Formula & Case & Method & Remark & Result \\
\hline
Si(111):H with one H per top Si & etch step (*Si)GeI3 + HF(g) → *SiH + GeI3F(g) (HF breaking the last Ge-Si back bond), 1.15 nm² surface cell & transition-state theory on HSE06-D3(BJ)//r²SCAN+rVV10 & r2SCAN+rVV10 missed its lab check on barriers & log10 of the rate in s⁻¹ at which a free site reacts over the barrier with the gas at 1 Torr, 25 °C -35.7; log10 of the rate in s⁻¹ at which a free site reacts over the barrier with the gas at 1 Torr, 250 °C -19.2; log10 of the rate in s⁻¹ at which a free site reacts over the barrier with the gas at 1 Torr, 600 °C -10.2; log10 of the first-order rate constant in s⁻¹ for reaction of the adsorbed reactant at 25 °C -30.3; log10 of the first-order rate constant in s⁻¹ for reaction of the adsorbed reactant at 250 °C -12.3 \\
α-cristobalite SiO$_{2}$(101) surface with 4.9 single silanols/nm² & etch step (*NH)(*O)2SiF + CH3F(g) → (*NH)(*O)SiF2 + *OCH3 (CH3F breaking the Si-O back bond; NH in place of one of the site's O neighbours), 1.63 nm² surface cell & transition-state theory on HSE06-D3(BJ)//r²SCAN+rVV10 with a CCSD(T) cluster correction & r2SCAN+rVV10 missed its lab check on barriers & log base 10 of the number of barrier crossings per second per open site from the gas at 25 °C and 1 Torr -53.1; log base 10 of the number of barrier crossings per second per open site from the gas at 250 °C and 1 Torr -29.8; log base 10 of the number of barrier crossings per second per open site from the gas at 600 °C and 1 Torr -17.1; base-10 logarithm of the first-order rate constant in s⁻¹ for reaction of the adsorbed reactant at 25 °C -49.2; base-10 logarithm of the first-order rate constant in s⁻¹ for reaction of the adsorbed reactant at 250 °C -23.4; base-10 logarithm of the first-order rate constant in s⁻¹ for reaction of the adsorbed reactant at 600 °C -9.6 \\